O(2×1)/Mo(110) with threefold-hollow adsorption at θ_O = 0.5, surface Mo atom (bonded to O and 10 Mo, and to Cl of the adsorbate; 1.1 Å below the adsorbate-free surface's top heavy atom; one of 4 alike) beside reacted Si2Cl6 (split into Cl4Si2 (on O) and 2 × Cl (on Mo)), adsorption density 0.89 nm⁻² by r2SCAN+rVV10 (remark: other products may be lower) -> bond length Mo-O 2.03 Å, shortest bond length Mo-Mo 2.60 Å, longest bond length Mo-Mo 3.23 Å, bond length Mo-Cl (to the adsorbate) 2.66 Å